Ni20Ga3B6 [Fm-3m] | GGA-PBE | magnetic moment per atom 0.0 μB/atom